DFT results

formula; symmetry; case; theory; remark; result
MgSi4(CN2)3N4; P2; -; PBE0; -; computed energy band gap 6.32 eV
CuPtO2 (copper platinum oxide); Pmna; temperature: 300; Boltzmann equation in r²SCAN+U; without scattering by spins; "average lattice thermal conductivity at 300 K (r2SCAN+U) 51.4 W/(m K); lowest directional κ_L at 300 K (r2SCAN+U, phonon BTE) 41.90 W/(m K); r2SCAN+U Boltzmann-transport phonon thermal conductivity anisotropy factor (highest/lowest direction) at T = 300 K 1.36"
KCdGaAs2 (potassium cadmium gallium arsenide); Pnma; -; HSE06+D3; -; total magnetic moment per atom 0.00 μB per atom
intermetallic Ba3Pt4Al2; P-62m; -; DFT (r2SCAN); -; "electric field gradient V_zz at the Al site 3.58 10²¹ V/m²; EFG asymmetry parameter η at Al 0.00; ²⁷Al nuclear quadrupole coupling constant C_Q 12.71 MHz"
BaScSb (barium scandium antimonide); P4/nmm; -; r²SCAN+rVV10; -; "density 5.15 g/cm³; energy relative to competing phases 62 meV per atom; crystal binding energy relative to isolated atoms 4.06 eV atom⁻¹; density of states at the Fermi level 0.57 per eV per atom"
SmRhSe3; Pnma; carriers: electrons, per-atom: 0.1; DFT (r2SCAN); -; "r2SCAN superconducting transition temperature at a doping of 0.1 electrons per atom 2.8 K; superconducting critical temperature T_c at an electron doping of 0.1 per atom (anisotropic theory, r2SCAN) 3.1 K; EPC constant λ at an n-type doping level of 0.1 electrons/atom (r2SCAN) 0.58; Allen-Dynes logarithmic average frequency ω_ln for n-type doping of 0.1 carriers per atom, calculated with r2SCAN 13.1 meV"
Rb2TiIr2WO12; Cm; (112) slab; DFT (r2SCAN); perhaps lowered by a distortion; surface energy γ 0.70 J m-2
ZnGa2GeO6; R3; temperature: 300, bands: hse06, carriers: electrons, doping: 19; strained cells' stresses (r²SCAN); -; longitudinal elastic modulus (AMSET input) 360 GPa